| compound | case | method | remark | result |
|---|---|---|---|---|
| clean Sc₂O₃(111) slab with the bixbyite structure | ligand transfer O* + SF4 → O-SF3* + F*, which hands F to a top Sc atom (originally bonded to 5 O), 1.67 nm² cell | HSE06-D3(BJ)//r²SCAN+rVV10 | not checked against measurements; the ligand ends on another atom | reaction energy ΔEr from the isolated reactants to the product -1.84 eV; ΔE (separated reactants → product, best site) -2.63 eV |
| clean Mo(110) | band of the C-C stretch of CH bonded to two C and Mo (mixed with the C-C stretch of CH bonded to two C and two Mo; bend of CH bonded to two C and two Mo; one mode per cell) at the reacting site after the step RuCp2 → Ru(C5H5)* + C5H5*, 1.1 nm² cell | r²SCAN+rVV10 | such values missed their lab check in r2SCAN+rVV10; the product may have lower forms | harmonic vibrational wavenumber ν̃ 996 cm-1; harmonic wavenumber with deuterium substituted for hydrogen 930 cm-1 |